Simulation summary

At the LAK ΔSCF on r²SCAN geometries level, an O atom (neighbours Zn at 1.99 Å (which has 4 O), Zn at 2.00 Å (4 O), Zn at 2.06 Å (4 O), In at 2.20 Å (4 O); 2.74 Å from the defect) at an O vacancy (charge +2; the missing O was bonded to 1 In and 3 Zn; nearest metals Zn at 2.3 Å, Zn at 2.3 Å, Zn at 2.5 Å, In at 2.5 Å and Zn at 3.1 Å) in amorphous indium-zinc oxide (1:3 In:Zn) (remark: not checked against measurements; a learned potential made the glass; includes a lasting rearrangement of the glass; without the cell's charged background, about 0.2 eV higher per unit of positive charge) shows an O 1s BE shift vs. mean O BE of the defect-free film of 0.37 eV.
At the LAK ΔSCF on r²SCAN geometries level, an O atom (bonded to 1 W at 1.94 Å and 2 Zr at 2.13 to 2.18 Å; 3.2 Å from the defect's centre; 2.0 Å into the orthorhombic Hf0.5Zr0.5O2 from the electrode's outer plane that the polarization points towards) at interstitial N (in the electrode's outer plane that the polarization points towards) in a stack of orthorhombic Hf0.5Zr0.5O2 between W(001) electrodes with 6.0 more O per nm² (remark: atoms' shifts narrowly missed their lab check; one small model of the interface; the stack has a lower, rebuilt form; atoms move off their sites) shows a XPS binding-energy shift of O 1s from the same atom's defect-free value of 0.19 eV.
At the PBEsol ΔSCF on r²SCAN geometries level, Cr on Ti's site in rutile TiO2 [P42/mnm] (charge +2, atom: O with 1 Cr at 1.69 Å and 2 Ti at 2.16 to 2.22 Å, 1.7 Å from the defect) (remark: such values missed their lab check; less sure, as charge may have moved towards the hole) shows an O 1s binding energy shift with respect to the pristine bulk of 0.66 eV.
At the HSE06 ΔSCF on r²SCAN geometries level, an O atom (neighbours Zn at 1.88 Å (which has 4 O), Ga at 1.88 Å (4 O), Ga at 1.90 Å (5 O); 2.03 Å from the defect) at an O vacancy (charge +2; the missing O was bonded to 1 In, 2 Ga and 1 Zn; nearest metals Ga at 1.9 Å, Zn at 2.2 Å, In at 2.3 Å, Ga at 2.4 Å and Ga at 3.5 Å) in a-In–Ga–Zn–O with cation ratio In:Ga:Zn = 1:4:1 (remark: not checked against measurements; a learned potential made the glass; includes a lasting rearrangement of the glass; without the cell's charged background, about 0.2 eV higher per unit of positive charge) shows an O 1s BE shift vs. mean O BE of the defect-free film of 0.23 eV.